DFT results

r2SCAN meta-GGA run on Zr6ZnO (P-1) finished: density = 6.67 g/cm³, energy above competing phases = 80 meV/atom, cohesive energy = 5.57 eV/atom, states at Fermi level = 0.61 per eV per atom
r2SCAN+U run on V3O6(AsO4) (P-4m2) finished: density = 3.60 g/cm³, energy above competing phases = 19 meV/atom
r2SCAN meta-GGA run on tetragonal Li4PdAl3 (#115) finished: density = 3.00 g/cm³, energy above competing phases = 35 meV/atom, cohesive energy = 3.03 eV/atom, states at Fermi level = 0.27 per eV per atom
r2SCAN meta-GGA run on hexagonal Co3Pd (#194) finished: density = 9.89 g/cm³, energy above competing phases = 24 meV/atom, cohesive energy = 4.56 eV/atom, states at Fermi level = 0.44 per eV per atom
r2SCAN meta-GGA run on tetragonal Ni6AlGe (#123) finished: density = 8.53 g/cm³, energy above competing phases = 0 meV/atom, cohesive energy = 4.76 eV/atom, states at Fermi level = 0.65 per eV per atom
r2SCAN meta-GGA run on tetragonal ordered ZnSe0.5S0.5 (#115) finished: density = 4.76 g/cm³, energy above competing phases = 10 meV/atom, cohesive energy = 3.01 eV/atom
r2SCAN+U run on triclinic Hf2MoO6 (#2) finished: density = 9.06 g/cm³, energy above competing phases = 76 meV/atom
r2SCAN+rVV10 run on cubic Rb3GaF6 (#225) finished: density = 4.07 g/cm³, energy above competing phases = 23 meV/atom, cohesive energy = 4.13 eV/atom
r2SCAN+rVV10 run on tetragonal CuNbF6 (#132) finished: density = 4.64 g/cm³, energy above competing phases = 58 meV/atom, cohesive energy = 4.84 eV/atom
r2SCAN meta-GGA run on YCu3Cr4O12 (Im-3) finished: density = 5.94 g/cm³, energy above competing phases = -8 meV/atom, cohesive energy = 5.22 eV/atom
r2SCAN meta-GGA run on orthorhombic Y2CoC (#63) finished: density = 5.46 g/cm³, energy above competing phases = 165 meV/atom, cohesive energy = 5.32 eV/atom, states at Fermi level = 0.63 per eV per atom
r2SCAN meta-GGA run on rhombohedral Ba3Ga(BO3)3 (#148) finished: density = 5.20 g/cm³, energy above competing phases = 0 meV/atom, cohesive energy = 6.17 eV/atom
r2SCAN meta-GGA run on tetragonal HfV2B2 (#139) finished: density = 8.79 g/cm³, energy above competing phases = 44 meV/atom, cohesive energy = 6.32 eV/atom, states at Fermi level = 0.36 per eV per atom
r2SCAN meta-GGA run on rhombohedral RbScS2 (#166) finished: density = 3.32 g/cm³, energy above competing phases = -44 meV/atom, cohesive energy = 4.67 eV/atom
r2SCAN+rVV10 run on tetragonal CaCdZn2Te4 (#121) finished: density = 4.96 g/cm³, energy above competing phases = 141 meV/atom, cohesive energy = 2.85 eV/atom
r2SCAN meta-GGA run on trigonal Al2CS (#164) finished: density = 2.56 g/cm³, energy above competing phases = -31 meV/atom, cohesive energy = 5.16 eV/atom
r2SCAN meta-GGA run on AlB (R3m) finished: density = 2.83 g/cm³, energy above competing phases = 97 meV/atom, cohesive energy = 4.84 eV/atom, states at Fermi level = 0.17 per eV per atom
r2SCAN meta-GGA run on Dy3S4 (I-43d) finished: density = 7.18 g/cm³, energy above competing phases = 103 meV/atom, states at Fermi level = 0.60 per eV per atom
HSE06+D3 run on rhombohedral Bi8Se3 (#166) finished: density = 9.62 g/cm³, energy above competing phases = 6 meV/atom
r2SCAN meta-GGA run on Ti3CN2 (Immm) finished: density = 5.25 g/cm³, energy above competing phases = -1 meV/atom, cohesive energy = 6.86 eV/atom, states at Fermi level = 0.36 per eV per atom
r2SCAN meta-GGA run on half-Heusler NbRhSn finished: density = 8.91 g/cm³, energy above competing phases = -171 meV/atom, cohesive energy = 5.62 eV/atom [measured: density 9.06 g/cm³ (AgAsMg type, powder, X-ray density)]
r2SCAN meta-GGA run on tetragonal La2InO2 (#139) finished: density = 5.93 g/cm³, energy above competing phases = 20 meV/atom, cohesive energy = 5.85 eV/atom
r2SCAN+rVV10 run on YO(OH) (P21/m) finished: density = 4.63 g/cm³, energy above competing phases = -26 meV/atom, cohesive energy = 6.01 eV/atom
r2SCAN meta-GGA run on tetragonal LaPt2Si2 (#129) finished: density = 10.62 g/cm³, energy above competing phases = -83 meV/atom, cohesive energy = 6.11 eV/atom, states at Fermi level = 0.49 per eV per atom